Compound & Space group & System & Method & Remark & Result \\
\hline
tetragonal CuAl2 & #140 & diffusion of interstitial oxygen, along [001], the fastest diffusion direction & RPBE + harmonic transition-state theory on rescaled r2SCAN geometries and vibrations & not checked against measurements & common logarithm of the diffusion constant in m² s⁻¹ at 100 °C -20.2; common logarithm of the diffusion constant in m² s⁻¹ at 400 °C -13.9; common logarithm of the diffusion constant in m² s⁻¹ at 800 °C -10.9; Arrhenius activation energy E_a of diffusion at 400 °C 1.05 eV; log10 of the diffusion pre-exponential factor D_0 (m²/s) at 400 °C -6.0 \\
tetragonal TiAl & #123 & diffusion of interstitial sulfur, along the slowest direction, in the (001) plane & r2SCAN + harmonic transition-state theory & not checked against measurements; run without spin, though r2SCAN would give the crystal moments; most of the impurity would be trapped at vacancies, so a measured diffusivity would be lower & common logarithm of the diffusion constant in m² s⁻¹ at 100 °C -32.5; common logarithm of the diffusion constant in m² s⁻¹ at 400 °C -20.4; common logarithm of the diffusion constant in m² s⁻¹ at 800 °C -14.9; Arrhenius activation energy E_a of diffusion at 400 °C 2.00 eV; log10 of the diffusion pre-exponential factor D_0 (m²/s) at 400 °C -5.4 \\
hexagonal TaB2 & #191 & diffusion of interstitial hydrogen, ∥ [001], direction of lowest diffusivity, no quantum tunneling & RPBE + harmonic transition-state theory on rescaled r2SCAN geometries and vibrations & not checked against measurements; the real crystal is probably full of vacancies, unlike this ideal one; most of the impurity would be trapped at vacancies, so a measured diffusivity would be lower & common logarithm of the diffusion constant in m² s⁻¹ at 100 °C -20.9; common logarithm of the diffusion constant in m² s⁻¹ at 400 °C -14.2; common logarithm of the diffusion constant in m² s⁻¹ at 800 °C -11.0; Arrhenius activation energy E_a of diffusion at 400 °C 1.13 eV; log10 of the diffusion pre-exponential factor D_0 (m²/s) at 400 °C -5.7 \\
Ru & P63/mmc & Cl migration by the interstitial mechanism, in the slowest direction, nearly isotropic & r2SCAN+rVV10 + harmonic transition-state theory on rescaled r2SCAN geometries and vibrations & not checked against measurements; the small cell strains the interstitial, raising its energy; the small cell strains the saddle, raising its energy; most of the impurity would be trapped at vacancies, so a measured diffusivity would be lower & common logarithm of the diffusion constant in m² s⁻¹ at 100 °C -18.6; common logarithm of the diffusion constant in m² s⁻¹ at 400 °C -13.2; common logarithm of the diffusion constant in m² s⁻¹ at 800 °C -10.7; Arrhenius activation energy E_a of diffusion at 400 °C 0.89 eV; log10 of the diffusion pre-exponential factor D_0 (m²/s) at 400 °C -6.5 \\
one nitrogen atom introduced into the amorphous Ta36Si14N50 structure & - & averaged over structural models, excluding tunneling & r2SCAN + harmonic transition-state theory & not checked against measurements; the glass itself settled at a site, which makes this unsure; a saddle's energy may be too low, if the glass itself settled; mostly host atoms move at a saddle, so the prefactor is poor; a cell of the glass isn't fully settled; exchange with the host's own atoms wasn't searched, and may be easier; for H in metallic glasses such barriers are mostly above the measured ones; a learned potential made the glass; may be off by several orders of magnitude & decadic logarithm of the 25 °C diffusion constant in m²/s -54.5; decadic logarithm of the 100 °C diffusion constant in m²/s -44.9; decadic logarithm of the 400 °C diffusion constant in m²/s -27.8 \\
cubic NiAl & #221 & diffusion of interstitial argon & PBEsol + harmonic transition-state theory on rescaled r2SCAN geometries and vibrations & not checked against measurements; the small cell strains the interstitial, raising its energy; the small cell strains the saddle, raising its energy; most of the impurity would be trapped at vacancies, so a measured diffusivity would be lower & common logarithm of the diffusion constant in m² s⁻¹ at 100 °C -9.1; common logarithm of the diffusion constant in m² s⁻¹ at 400 °C -8.3; common logarithm of the diffusion constant in m² s⁻¹ at 800 °C -7.9; Arrhenius activation energy E_a of diffusion at 400 °C 0.14 eV; log10 of the diffusion pre-exponential factor D_0 (m²/s) at 400 °C -7.2 \\
orthorhombic ZrSi2 & #63 & diffusion of interstitial hydrogen, parallel to [100] (direction of maximum diffusivity), quantum tunneling not included & RPBE + harmonic transition-state theory on rescaled r2SCAN geometries and vibrations & not checked against measurements; most of the impurity would be trapped at vacancies, so a measured diffusivity would be lower & common logarithm of the diffusion constant in m² s⁻¹ at 100 °C -9.7; common logarithm of the diffusion constant in m² s⁻¹ at 400 °C -8.1; common logarithm of the diffusion constant in m² s⁻¹ at 800 °C -7.3; Arrhenius activation energy E_a of diffusion at 400 °C 0.27 eV; log10 of the diffusion pre-exponential factor D_0 (m²/s) at 400 °C -6.0 \\
orthorhombic RhSi & #62 & diffusion of interstitial oxygen, along [010], the fastest diffusion direction & PBEsol + harmonic transition-state theory on rescaled r2SCAN geometries and vibrations & not checked against measurements; rough, as the barrier is comparable to kT & common logarithm of the diffusion constant in m² s⁻¹ at 100 °C -9.2; common logarithm of the diffusion constant in m² s⁻¹ at 400 °C -8.0; common logarithm of the diffusion constant in m² s⁻¹ at 800 °C -7.4; Arrhenius activation energy E_a of diffusion at 400 °C 0.21 eV; log10 of the diffusion pre-exponential factor D_0 (m²/s) at 400 °C -6.4 \\
TiSi2 & Fddd & Br migration by the interstitial mechanism, at rest Br takes a site of Si and pushes that atom out, with a the shortest axis and c the longest, in the fastest direction, along [001] & PBEsol + harmonic transition-state theory on rescaled r2SCAN geometries and vibrations & not checked against measurements; the small cell strains the saddle, raising its energy; most of the impurity would be trapped at vacancies, so a measured diffusivity would be lower & common logarithm of the diffusion constant in m² s⁻¹ at 100 °C -36.2; common logarithm of the diffusion constant in m² s⁻¹ at 400 °C -23.0; common logarithm of the diffusion constant in m² s⁻¹ at 800 °C -16.9; Arrhenius activation energy E_a of diffusion at 400 °C 2.18 eV; log10 of the diffusion pre-exponential factor D_0 (m²/s) at 400 °C -6.7 \\
PtAl2 & Fm-3m & Cl migration by the interstitial mechanism & r2SCAN+rVV10 + harmonic transition-state theory on rescaled r2SCAN geometries and vibrations & not checked against measurements; a lower, broken-up form of the interstitial isn't counted; an unconverged hop may be higher; the barrier differs much at the rougher settings that chose the path; most of the impurity would be trapped at vacancies, so a measured diffusivity would be lower & common logarithm of the diffusion constant in m² s⁻¹ at 100 °C -12.4; common logarithm of the diffusion constant in m² s⁻¹ at 400 °C -10.4; common logarithm of the diffusion constant in m² s⁻¹ at 800 °C -9.4; Arrhenius activation energy E_a of diffusion at 400 °C 0.34 eV; log10 of the diffusion pre-exponential factor D_0 (m²/s) at 400 °C -7.9 \\
TiAl3 & I4/mmm & C migration by the interstitial mechanism, in the fastest direction, nearly isotropic & RPBE + harmonic transition-state theory on rescaled r2SCAN geometries and vibrations & not checked against measurements & common logarithm of the diffusion constant in m² s⁻¹ at 100 °C -32.6; common logarithm of the diffusion constant in m² s⁻¹ at 400 °C -20.4; common logarithm of the diffusion constant in m² s⁻¹ at 800 °C -14.7; Arrhenius activation energy E_a of diffusion at 400 °C 2.04 eV; log10 of the diffusion pre-exponential factor D_0 (m²/s) at 400 °C -5.1 \\
hexagonal Os & #194 & diffusion of interstitial hydrogen, parallel to [001] (direction of maximum diffusivity), quantum tunneling not included & r2SCAN + harmonic transition-state theory & this method missed its lab check on activation energies & common logarithm of the diffusion constant in m² s⁻¹ at 100 °C -13.1; common logarithm of the diffusion constant in m² s⁻¹ at 400 °C -10.1; common logarithm of the diffusion constant in m² s⁻¹ at 800 °C -8.7; Arrhenius activation energy E_a of diffusion at 400 °C 0.50 eV; log10 of the diffusion pre-exponential factor D_0 (m²/s) at 400 °C -6.3 \\
one nitrogen atom introduced into the amorphous Ti42Si8N50 structure & - & averaged over structural models, excluding tunneling & RPBE + harmonic transition-state theory on rescaled r2SCAN geometries and vibrations & not checked against measurements; the glass itself settled at a site, which makes this unsure; a most stable site has a host atom moved to another place, and a lower one may have been missed; exchange with the host's own atoms wasn't searched, and may be easier; for H in metallic glasses such barriers are mostly above the measured ones; a learned potential made the glass; may be off by several orders of magnitude & decadic logarithm of the 25 °C diffusion constant in m²/s -58.3; decadic logarithm of the 100 °C diffusion constant in m²/s -47.9; decadic logarithm of the 400 °C diffusion constant in m²/s -29.5 \\
CoAl & Pm-3m & B migration by the interstitial mechanism & RPBE + harmonic transition-state theory on rescaled r2SCAN geometries and vibrations & not checked against measurements; run without spin, though r2SCAN would give the crystal moments; most of the impurity would be trapped at vacancies, so a measured diffusivity would be lower & common logarithm of the diffusion constant in m² s⁻¹ at 100 °C -14.8; common logarithm of the diffusion constant in m² s⁻¹ at 400 °C -11.0; common logarithm of the diffusion constant in m² s⁻¹ at 800 °C -9.3; Arrhenius activation energy E_a of diffusion at 400 °C 0.62 eV; log10 of the diffusion pre-exponential factor D_0 (m²/s) at 400 °C -6.3 \\
tetragonal NbAl3 & #139 & diffusion of interstitial fluorine, along [001], the slowest diffusion direction & RPBE + harmonic transition-state theory on rescaled r2SCAN geometries and vibrations & not checked against measurements; a lower path may have been missed; the barrier differs much at the rougher settings that chose the path & common logarithm of the diffusion constant in m² s⁻¹ at 100 °C -19.7; common logarithm of the diffusion constant in m² s⁻¹ at 400 °C -13.8; common logarithm of the diffusion constant in m² s⁻¹ at 800 °C -11.0; Arrhenius activation energy E_a of diffusion at 400 °C 0.99 eV; log10 of the diffusion pre-exponential factor D_0 (m²/s) at 400 °C -6.4 \\
cubic W & #229 & diffusion of interstitial carbon & r2SCAN + harmonic transition-state theory & this method missed its lab check on diffusivities & common logarithm of the diffusion constant in m² s⁻¹ at 100 °C -28.3; common logarithm of the diffusion constant in m² s⁻¹ at 400 °C -18.6; common logarithm of the diffusion constant in m² s⁻¹ at 800 °C -14.1; Arrhenius activation energy E_a of diffusion at 400 °C 1.61 eV; log10 of the diffusion pre-exponential factor D_0 (m²/s) at 400 °C -6.6 \\
cubic Ni & #225 & diffusion of interstitial helium, ferromagnetic state & PBEsol + harmonic transition-state theory on rescaled RPBE geometries and vibrations & not checked against measurements; rough, as the barrier is comparable to kT; most of the impurity would be trapped at vacancies, so a measured diffusivity would be lower & common logarithm of the diffusion constant in m² s⁻¹ at 100 °C -7.9; common logarithm of the diffusion constant in m² s⁻¹ at 400 °C -7.2; common logarithm of the diffusion constant in m² s⁻¹ at 800 °C -6.8; Arrhenius activation energy E_a of diffusion at 400 °C 0.12 eV; log10 of the diffusion pre-exponential factor D_0 (m²/s) at 400 °C -6.3 \\
IrSi & Pnma & N migration by the interstitial mechanism, in the fastest direction, along [010] & PBEsol + harmonic transition-state theory on rescaled r2SCAN geometries and vibrations & not checked against measurements; reaching this path from the most stable site may cost more & common logarithm of the diffusion constant in m² s⁻¹ at 100 °C -21.3; common logarithm of the diffusion constant in m² s⁻¹ at 400 °C -14.6; common logarithm of the diffusion constant in m² s⁻¹ at 800 °C -11.5; Arrhenius activation energy E_a of diffusion at 400 °C 1.12 eV; log10 of the diffusion pre-exponential factor D_0 (m²/s) at 400 °C -6.3 \\
cubic Rh & #225 & diffusion of interstitial boron & RPBE + harmonic transition-state theory on rescaled r2SCAN geometries and vibrations & the same calculation in r2SCAN missed its lab check on diffusivities & common logarithm of the diffusion constant in m² s⁻¹ at 100 °C -34.4; common logarithm of the diffusion constant in m² s⁻¹ at 400 °C -22.0; common logarithm of the diffusion constant in m² s⁻¹ at 800 °C -16.2; Arrhenius activation energy E_a of diffusion at 400 °C 2.06 eV; log10 of the diffusion pre-exponential factor D_0 (m²/s) at 400 °C -6.6 \\
cubic Pd & #225 & diffusion of interstitial sulfur & PBEsol + harmonic transition-state theory on rescaled r2SCAN geometries and vibrations & not checked against measurements; run without spin, though r2SCAN would give the crystal moments; most of the impurity would be trapped at vacancies, so a measured diffusivity would be lower & common logarithm of the diffusion constant in m² s⁻¹ at 100 °C -23.2; common logarithm of the diffusion constant in m² s⁻¹ at 400 °C -15.6; common logarithm of the diffusion constant in m² s⁻¹ at 800 °C -12.1; Arrhenius activation energy E_a of diffusion at 400 °C 1.27 eV; log10 of the diffusion pre-exponential factor D_0 (m²/s) at 400 °C -6.1 \\
hexagonal Pd2Si & #189 & diffusion of interstitial fluorine, along the slowest direction, in the (001) plane & PBEsol + harmonic transition-state theory on rescaled r2SCAN geometries and vibrations & not checked against measurements & common logarithm of the diffusion constant in m² s⁻¹ at 100 °C -34.5; common logarithm of the diffusion constant in m² s⁻¹ at 400 °C -22.2; common logarithm of the diffusion constant in m² s⁻¹ at 800 °C -16.4; Arrhenius activation energy E_a of diffusion at 400 °C 2.05 eV; log10 of the diffusion pre-exponential factor D_0 (m²/s) at 400 °C -6.8 \\
one oxygen atom introduced into the amorphous WSi2 structure & - & averaged over structural models, excluding tunneling & r2SCAN + harmonic transition-state theory & not checked against measurements; the glass itself settled at a site, which makes this unsure; for H in metallic glasses such barriers are mostly above the measured ones; a learned potential made the glass; may be off by several orders of magnitude & decadic logarithm of the 25 °C diffusion constant in m²/s -48.5; decadic logarithm of the 100 °C diffusion constant in m²/s -40.1; decadic logarithm of the 400 °C diffusion constant in m²/s -25.2 \\
orthorhombic NiSi & #62 & diffusion of interstitial fluorine, via kick-out of Si by F, along the fastest diffusion direction, [010] & RPBE + harmonic transition-state theory on rescaled r2SCAN geometries and vibrations & not checked against measurements; most of the impurity would be trapped at vacancies, so a measured diffusivity would be lower & common logarithm of the diffusion constant in m² s⁻¹ at 100 °C -15.0; common logarithm of the diffusion constant in m² s⁻¹ at 400 °C -11.2; common logarithm of the diffusion constant in m² s⁻¹ at 800 °C -9.5; Arrhenius activation energy E_a of diffusion at 400 °C 0.62 eV; log10 of the diffusion pre-exponential factor D_0 (m²/s) at 400 °C -6.6 \\
one hydrogen atom introduced into the amorphous Ta50N32O18 structure & - & averaged over structural models, excluding tunneling & PBEsol + harmonic transition-state theory on rescaled r2SCAN geometries and vibrations & not checked against measurements; for H in metallic glasses such barriers are mostly above the measured ones; a learned potential made the glass; may be off by several orders of magnitude & decadic logarithm of the 25 °C diffusion constant in m²/s -25.3; decadic logarithm of the 100 °C diffusion constant in m²/s -21.5; decadic logarithm of the 400 °C diffusion constant in m²/s -14.7 \\
an extra F atom in amorphous MoN & - & mean over cells, no tunneling & RPBE + harmonic transition-state theory on rescaled r2SCAN geometries and vibrations & not checked against measurements; a most stable site has a host atom moved to another place, and a lower one may have been missed; for H in metallic glasses such barriers are mostly above the measured ones; a learned potential made the glass; may be off by several orders of magnitude & decadic logarithm of the 25 °C diffusion constant in m²/s -50.8; decadic logarithm of the 100 °C diffusion constant in m²/s -42.0; decadic logarithm of the 400 °C diffusion constant in m²/s -26.3 \\
trigonal Ni2Al3 & #164 & diffusion of interstitial carbon, direction of maximum diffusivity, which lies in the (001) plane & PBEsol + harmonic transition-state theory on rescaled r2SCAN geometries and vibrations & not checked against measurements & common logarithm of the diffusion constant in m² s⁻¹ at 100 °C -12.1; common logarithm of the diffusion constant in m² s⁻¹ at 400 °C -9.6; common logarithm of the diffusion constant in m² s⁻¹ at 800 °C -8.4; Arrhenius activation energy E_a of diffusion at 400 °C 0.42 eV; log10 of the diffusion pre-exponential factor D_0 (m²/s) at 400 °C -6.4 \\
ZrB2 & P6/mmm & H migration by the interstitial mechanism, no tunneling, in the fastest direction, within the (001) plane & r2SCAN+rVV10 + harmonic transition-state theory on rescaled r2SCAN geometries and vibrations & not checked against measurements & common logarithm of the diffusion constant in m² s⁻¹ at 100 °C -13.2; common logarithm of the diffusion constant in m² s⁻¹ at 400 °C -10.3; common logarithm of the diffusion constant in m² s⁻¹ at 800 °C -8.8; Arrhenius activation energy E_a of diffusion at 400 °C 0.50 eV; log10 of the diffusion pre-exponential factor D_0 (m²/s) at 400 °C -6.5 \\
cubic ZrN & #225 & diffusion of interstitial fluorine & PBEsol + harmonic transition-state theory on rescaled r2SCAN geometries and vibrations & not checked against measurements & common logarithm of the diffusion constant in m² s⁻¹ at 100 °C -31.6; common logarithm of the diffusion constant in m² s⁻¹ at 400 °C -20.3; common logarithm of the diffusion constant in m² s⁻¹ at 800 °C -15.0; Arrhenius activation energy E_a of diffusion at 400 °C 1.88 eV; log10 of the diffusion pre-exponential factor D_0 (m²/s) at 400 °C -6.2 \\
Ta2N & P-31m & O migration by the interstitial mechanism, in the slowest direction, along [001] & r2SCAN+rVV10 + harmonic transition-state theory on rescaled r2SCAN geometries and vibrations & not checked against measurements & common logarithm of the diffusion constant in m² s⁻¹ at 100 °C -34.2; common logarithm of the diffusion constant in m² s⁻¹ at 400 °C -21.7; common logarithm of the diffusion constant in m² s⁻¹ at 800 °C -15.9; Arrhenius activation energy E_a of diffusion at 400 °C 2.07 eV; log10 of the diffusion pre-exponential factor D_0 (m²/s) at 400 °C -6.2 \\
tetragonal Ti2N & #136 & diffusion of interstitial fluorine, along the slowest direction, in the (001) plane & r2SCAN + harmonic transition-state theory & not checked against measurements & common logarithm of the diffusion constant in m² s⁻¹ at 100 °C -37.6; common logarithm of the diffusion constant in m² s⁻¹ at 400 °C -24.1; common logarithm of the diffusion constant in m² s⁻¹ at 800 °C -17.9; Arrhenius activation energy E_a of diffusion at 400 °C 2.23 eV; log10 of the diffusion pre-exponential factor D_0 (m²/s) at 400 °C -7.4 \\
one nitrogen atom introduced into the amorphous Ru50Ta50 structure & - & averaged over structural models, excluding tunneling & RPBE + harmonic transition-state theory on rescaled r2SCAN geometries and vibrations & not checked against measurements; for H in metallic glasses such barriers are mostly above the measured ones; a learned potential made the glass; may be off by several orders of magnitude & decadic logarithm of the 25 °C diffusion constant in m²/s -34.3; decadic logarithm of the 100 °C diffusion constant in m²/s -28.7; decadic logarithm of the 400 °C diffusion constant in m²/s -18.8 \\
cubic ScAl & #221 & diffusion of interstitial fluorine & PBEsol + harmonic transition-state theory on rescaled r2SCAN geometries and vibrations & not checked against measurements & common logarithm of the diffusion constant in m² s⁻¹ at 100 °C -21.2; common logarithm of the diffusion constant in m² s⁻¹ at 400 °C -14.8; common logarithm of the diffusion constant in m² s⁻¹ at 800 °C -11.9; Arrhenius activation energy E_a of diffusion at 400 °C 1.06 eV; log10 of the diffusion pre-exponential factor D_0 (m²/s) at 400 °C -6.9 \\